{"formula": "F-transfer step from adsorbed SiHF₃ to the Mo(111) surface, SiHF₃* → SiHF₂* + F*", "xc": "rev-vdW-DF2", "remark": "not checked against measurements", "reaction energy for separately adsorbed reactants and products [eV]": -1.80}
{"formula": "CHCHC(CC)CHCHCC* + O* → CCHC(CC)CHCHCC* + OH* on Ru(0001)", "xc": "RPBE//rev-vdW-DF2", "remark": "not checked against measurements", "reaction energy for separately adsorbed reactants and products [eV]": 0.39}